| Formula | Symmetry | Theory | Remark | E_mix (ref. NiMn and CoMn, both Pm-3m) [meV per atom] |
|---|---|---|---|---|
| CoNi3Mn4 | Im-3m | DFT-LDA | doubtful: it includes the strain energy of another functional's geometry | 13.89 |
| Co3NiMn4 | No. 229 | RPA@PBEsol | doubtful: it includes the strain energy of another functional's geometry | -8.082 |